Y2Pt3AlSi4 [P-4m2], Lu substituting for Y, 1 in 8; r²SCAN; DOS within ~0.4 eV of E_F 0.253 states/eV per atom
PtTa2S6 [C2/m], 2D sheet, 1 layer; r²SCAN; calculated energy gap 0.0 eV
TiPt4Ni3Si8 [Pm], cobalt atom occupying a platinum lattice site (site 2 of 4), 1 in 8; HSE; DOS within ~0.4 eV of E_F 0.281 states/eV per atom
Nb5Ga4 [P6_3/mcm], silicon atom occupying a gallium lattice site (9-fold site), 1 in 16; GGA-PBEsol; DOS within ~0.4 eV of E_F 0.484 states/eV per atom
sodium alanate [I4_1/a], neutral missing hydrogen atom, 60-atom cell; DD-RSH-CAM; calculated gap between the highest occupied and lowest unoccupied levels 3.309 eV; total magnetic moment per cell 1 μ_B; maximum local spin moment 0.054 μ_B
CuBi3O6 [P2/m], (110) surface, 6.3 Å film; GGA-PBEsol; electron affinity 4.5 eV
cadmium cyanamide [R-3m], vanadium atom occupying a cadmium lattice site, 25% V; HSE; calculated width of the largest electronic gap close to E_F 2.111 eV; calculated gap between the highest occupied and lowest unoccupied levels 2.111 eV; total magnetic moment per cell 3 μ_B; maximum local spin moment 2.479 μ_B
CaLaSi2 [Cmcm], (001) surface, 9.8 Å film; r2SCAN+D3(BJ); surface energy per unit area 1.2 J m-2